compound; symmetry; case; theory; remark; result
hexagonal ReMoS4; P-6m2, #187; cell parameters taken from MoReSe4; rVV10; -; average DOS within approximately ±0.2 eV of the Fermi level 0.417 states/eV per atom
tetragonal ordered ZnS0.5Se0.5; P-4m2, #115; -; PBE+D3; doubtful: it includes the strain energy of another functional's geometry; ΔEf -0.78 eV atom⁻¹